Simulation summary

formula; symmetry; method; result
Ba2Mn(OH)6; P21/c; r²SCAN+U; "relative change in cell parameter a (%) for a relative volume change of 1% 0.34; Δb/b (%) per 1% ΔV/V 0.43; linear strain along c (%) per 1% increase in volume 0.23"
tetragonal Cu2BeSiS4; #121; r²SCAN; "relative change in cell parameter a (%) for a relative volume change of 1% 0.34; linear strain along c (%) per 1% increase in volume 0.32"
B8 magnesium telluride; -; r²SCAN+rVV10; "relative change in cell parameter a (%) for a relative volume change of 1% 0.34; linear strain along c (%) per 1% increase in volume 0.32"
CuC2N3; Cmcm; r²SCAN+rVV10; "relative change in cell parameter a (%) for a relative volume change of 1% 0.52; Δb/b (%) per 1% ΔV/V 0.38; linear strain along c (%) per 1% increase in volume 0.10"